## substitutional Co on Cu sites at the θ-CuAl₂ (101)[010] symmetric tilt boundary, boundary loaded with 1.08 solute atoms per nm²
r2SCAN meta-GGA results
remark: a lower structure of the clean boundary exists
shortest Co-Al distance: 2.32 Å
shortest Co-Cu distance: 2.42 Å
expansion normal to the boundary, relative to the clean one: -0.01 Å